Simulation summary

[r²SCAN+rVV10] H-passivated Si(110) surface with one H bonded to each top-layer Si, gain peak (mostly the Si-H stretch of SiH bonded to three Si; the higher in wavenumber of 2 such) in the infrared difference spectrum (after less before, reacting groups only, field normal to the surface, 20 cm-1 line width) of the step Si-H* + SiMe3(NMe2) → Si-SiMe3* + HNMe2, cell covering 1.3 square nanometres (remark: not checked against measurements; the product may have lower forms): IR intensity gained per cell (single-line equivalent at equal height) = 2.4 km/mol
[r²SCAN+rVV10] α-cristobalite SiO2(101) with 4.9 single silanols per nm², gain peak (mostly the O-H stretch of hydrogen-bonded OH bonded to Si; the lower in wavenumber of 2 such) in the infrared difference spectrum (after less before, reacting groups only, field normal to the surface, 20 cm-1 line width) of the step O-SiMe3* + Sn(NMe2)4 → O-Sn(NMe2)3* + SiMe3(NMe2) (earlier: SiMe3(NMe2) binds at O-H and loses NMe2 as HNMe2), 1.6 nm² cell (remark: not checked against measurements; the product may have lower forms): IR intensity gained per cell (single-line equivalent at equal height) = 690 km/mol
[r²SCAN+rVV10] (0001)-oriented β-Si₃N₄ with 6.0 OH and 6.0 NH surface species per nm², gain peak (mostly the antisymmetric deformation of CH3 bonded to N; the 2nd highest in wavenumber of 3 such) in the infrared difference spectrum (after less before, reacting groups only, field normal to the surface, 20 cm-1 line width) of the step O-H* + Hf(NMe2)4 → O-Hf(NMe2)3* + HNMe2, cell covering 1.5 square nanometres (remark: not checked against measurements; the product may have lower forms): IR intensity gained per cell (single-line equivalent at equal height) = 10 km/mol
[r²SCAN+rVV10] MgO(111) bearing 13.1 bridging OH per nm², gain peak (mostly the O-H stretch of hydrogen-bonded OH bonded to three Mg; the lower in wavenumber of 2 such) in the infrared difference spectrum (after less before, reacting groups only, field normal to the surface, 20 cm-1 line width) of the step O-H* + Hf(NMe2)4 → O-Hf(NMe2)3* + HNMe2, cell covering 0.9 square nanometres (remark: not checked against measurements; the product may have lower forms): IR intensity gained per cell (single-line equivalent at equal height) = 160 km/mol
[r²SCAN+rVV10] bare rhodium (111) substrate, gain peak (mostly the C-C stretch of CH bonded to two C and Ru) in the infrared difference spectrum (after less before, reacting groups only, field normal to the surface, 20 cm-1 line width) of the step RuCp2 → Ru(C5H5)* + C5H5*, cell covering 1.0 square nanometres (remark: not checked against measurements; the product may have lower forms): IR intensity gained per cell (single-line equivalent at equal height) = 5.2 km/mol
[r²SCAN+rVV10] bare ruthenium (0001) substrate, gain peak (mostly the symmetric C-H stretch of CH3 bonded to C) in the infrared difference spectrum (after less before, reacting groups only, field normal to the surface, 20 cm-1 line width) of the step AlMe2(OiPr) → AlMe(OiPr)* + Me*, cell covering 1.0 square nanometres (remark: not checked against measurements; the product may have lower forms): IR intensity gained per cell (single-line equivalent at equal height) = 7.8 km/mol
[r²SCAN+rVV10] bare iridium (111) substrate, gain peak (mostly the antisymmetric N-C stretch of CH3 bonded to N) in the infrared difference spectrum (after less before, reacting groups only, field normal to the surface, 20 cm-1 line width) of the step Hf(NMe2)4 → Hf(NMe2)3* + NMe2*, cell covering 1.0 square nanometres (remark: not checked against measurements; the product may have lower forms): IR intensity gained per cell (single-line equivalent at equal height) = 5.4 km/mol
[r²SCAN+rVV10] bare aluminum (111) substrate, gain peak (mostly the C-O stretch of CO bonded to Mo; the lower in wavenumber of 2 such) in the infrared difference spectrum (after less before, reacting groups only, field normal to the surface, 20 cm-1 line width) of the step Mo(CO)6 → Mo(CO)5* + CO*, cell covering 1.1 square nanometres (remark: not checked against measurements; the product may have lower forms): IR intensity gained per cell (single-line equivalent at equal height) = 57 km/mol
[r²SCAN+rVV10] bare molybdenum (110) substrate, gain peak (mostly the umbrella of CH3 bonded to three Mo) in the infrared difference spectrum (after less before, reacting groups only, field normal to the surface, 20 cm-1 line width) of the step AlMe2(OiPr) → AlMe(OiPr)* + Me*, cell covering 1.1 square nanometres (remark: not checked against measurements; the product may have lower forms): IR intensity gained per cell (single-line equivalent at equal height) = 10 km/mol
[r²SCAN+rVV10] hydrogen-terminated germanium (100)-(2×1) with one hydrogen atom at each end of every dimer, gain peak (mostly the antisymmetric N-C stretch of CH3 bonded to N) in the infrared difference spectrum (after less before, reacting groups only, field normal to the surface, 20 cm-1 line width) of the step Ge-H* + Hf(NMe2)4 → Ge-Hf(NMe2)3* + HNMe2, cell covering 1.3 square nanometres (remark: not checked against measurements; the product may have lower forms): IR intensity gained per cell (single-line equivalent at equal height) = 18 km/mol